Calculated properties

La,Y-codoped t-ZrO2 (P42/nmc) with 3.12% La and 3.12% Y on the cation sublattice and 1.56% of O sites vacant for charge compensation, unstressed, disorder represented by a single Zr30LaYO63 quasirandom cell by r2SCAN+rVV10 => crystallographic density 6.066 g/cc, effective polar-mode frequency 211 cm^-1
monoclinic (P21/c) ZrO2 with Zn on 3.12% of the cation sites and Mo on 3.12% of the cation sites, stress-free, one quasi-random Zr30ZnMoO64 cell by r2SCAN+rVV10 => crystallographic density 5.846 g/cc, effective polar-mode frequency 341 cm^-1
solid In(iPr-amd)3, molecular crystal, space group R3, 1 formula unit per primitive cell, an ordered model of a disordered crystal by rev-vdW-DF2 => dens. 1.279 g/cc, lattice constant a 15.756 Å, lattice constant c 9.754 Å, frequency of the lowest optical mode at the Γ point 45 cm^-1
tetragonal (P42/nmc) Hf0.5Zr0.5O2, clamped to the polar phase's (111) plane at 0% biaxial strain, in its own lowest orientation, one quasi-random Hf16Zr16O64 cell by r2SCAN+rVV10 => crystallographic density 8.317 g/cc, effective polar-mode frequency 176 cm^-1